First-principles data

rhombohedral YCd2SbO6 [#146] by r2SCAN => formation energy -2.1 eV/atom
monoclinic cesium copper tungsten sulfide (CsCuWS4) [#11] by r²SCAN+rVV10 => mean Bader basin volume (Cs) 36.4 Å³, mean Bader basin volume (Cu) 13.3 Å³, mean Bader basin volume (W) 14.8 Å³, mean Bader basin volume (S) 30.9 Å³
TlBi2FeO6 [P21/c] by r²SCAN+U => calculated least direct gap 1.65 eV, calculated band gap with spin-orbit coupling 1.57 eV
thiospinel CuFeRh4S8 by r²SCAN shifted to the HSE06 gap => direct absorption at 589 nm 42 per μm, efficiency of an ideal solar cell 0.5 μm thick by direct absorption 32.2 %